Simulation summary

* HfF* → Hf* + F* on the Si-terminated HfSi(210) surface (b < c < a setting): rev-vdW-DF2 Hf-F bond length in the transition state (breaking bond) 2.92 Å, transition-state imaginary-mode wavenumber with immobile slab atoms, sign dropped 86 cm^-1, Q$_{ads}$^TS (Bader, net) 0.02 e, zero-point energy correction to the forward activation energy -0.01 eV